{"formula": "O vacancy with added H and OH near the interface of SiO2 on Si(001) (model 2)", "case": "in the silicon, 0.8 Å away from interface 1", "xc": "HSE06", "remark": "one site in one model; shallow levels aren't counted; a lower structure may be missing", "stable charge across the gap of Si [e]": 0.00}
{"formula": "P_Si close to the Si₃N₄–Si(001) interface", "case": "in the silicon, 1.2 Å away from interface 1", "xc": "HSE06", "remark": "one site in one model; shallow levels aren't counted", "stable charge across the gap of Si [e]": 1}
{"formula": "antimony replacing a dangling-bond silicon atom back-bonded to three silicon atoms close to the Si(001)–Si₂N₂O interface", "case": "in the silicon, 1.0 Å away from interface 2", "xc": "HSE06", "remark": "one site in one model; shallow levels aren't counted", "stable charge across the gap of Si [e]": 0.00}
{"formula": "an O vacancy near the interface of Hf0.5Zr0.5O2/SiO2 on Si(001)", "case": "0.9 Å into the amorphous SiO2 from interface 2, the first interface of SiO2 with Hf0.5Zr0.5O2, at a site bonded to 1 Si + 1 Zr", "xc": "HISS", "remark": "one site in one model; shallow levels aren't counted; includes a wider rearrangement of the stack", "stable charge across the gap of Si [e]": 2}
{"formula": "Al_Si close to the Si₄O₅N₂–Si(001) interface", "case": "1.5 Å from interface 2 in a-Si₄O₅N₂, coordinated by 1 N and 3 O", "xc": "TASK", "remark": "one site in one model; shallow levels aren't counted", "stable charge across the gap of Si [e]": -1}